Formula & Space group & System & Functional & Remark & Result & measured \\
\hline
In$_4$As$_3$P & P$\bar{4}$3m & - & PBE+D3(BJ) & - & volume 28 Å³ per atom & - \\
In3TeSeS & P3m1 & (11-20)-oriented surface, 4.1 Å thick film & DFT (PBE) & - & density of states within about 0.2 eV of the Fermi level 0.270 states/eV per atom & - \\
Mo4GaS8 & F-43m & (001) surface, 4.8 Å film & DFT (PBEsol) & - & mean distance to the nearest neighbour 2.300 Å; distance between the film's outermost nuclei 2.802 Å; shortest distance between two atoms 2.295 Å & - \\
TaN & - & thin (10$\bar{1}$0)-oriented layer, ca. 7 Å thick, outermost tantalum exchanged for niobium & r²SCAN+SOC & - & density of states within about 0.2 eV of the Fermi level 0.406 states/eV per atom & - \\
Al$_5$In$_2$GaAs$_8$ & I$\bar{4}$m2 & - & PET-MAD-S 1.6 (machine-learned potential) & - & formation energy -0.5 eV per atom & - \\
Ru2CoCuAl2 & Cmmm & (100) surface, 4.1 Å film & DFT (r2SCAN) & - & calculated band gap 0.0 eV & - \\
BaSrCuO$_3$ & Imm2 & (010) surface plane, t$_{film}$ = 4.0 Å & DFT (PBEsol) & - & work function 3.2 eV & - \\
Ru$_2$P & Fm$\bar{3}$m & (111) surface plane, t$_{film}$ = 12.7 Å & r²SCAN+rVV10 & doubtful: it includes the strain energy of another functional's geometry & surface energy 2.2 J/m² & - \\
Sc$_4$InN$_5$ & C2/m & (100) surface plane, t$_{film}$ = 9.2 Å & MACE-MPA-0+D3(BJ) (machine-learned potential) & - & surface energy 3.4 J/m² & - \\
InSb & - & (110) surface plane, t$_{film}$ = 11.5 Å & DFT (PBE) & - & ionization energy 4.5 eV & ionisation energy = 4.77 eV (single crystal, (110) face, photoelectric threshold) \\
Rb$_2$KScH$_6$ & Fm$\bar{3}$m & - & HSE03 & - & calculated band gap 4.1 eV & - \\
Ga2ScAl3B2N8 & Cm & - & DFT (PBE) & - & volume 10 Å³ per atom & - \\